Computed values

B2CS [I-42d], point defect N_{S}; r2SCAN with HSE06 band edges; E(-1/0) - E_VBM: 0.07 eV; E_CBM - E(-1/0): 2.15 eV
Ag2ZnSiS4 [Pc], Fe on Zn's site; r2SCAN with HSE06 band edges; E(0/+1) - E_VBM: 0.84 eV; E_CBM - E(0/+1): 2.11 eV; E(-1/0) - E_VBM: 2.58 eV; E_CBM - E(-1/0): 0.38 eV